SnO2 (P42/mnm) doped on the Sn site at an atomic ratio Mn/(Mn+Sn) of 4.17% (1.1×10²¹ cm⁻³), periodic dopants in the neutral charge state, lattice vectors of the r2SCAN-relaxed undoped host, spin-orbit effects omitted
functional: HSE06 on r2SCAN geometries
remark: not checked against measurements
mean energy of the majority-spin Mn d level in the conduction band (above the valence band edge): 3.26 eV
bottom of the majority-spin Mn d level in the conduction band (above the valence band edge): 3.15 eV
top of the majority-spin Mn d level in the conduction band (above the valence band edge): 3.31 eV
filling of the majority-spin Mn d level in the conduction band: 0.0 %
share on Mn of the majority-spin Mn d level in the conduction band: 55 %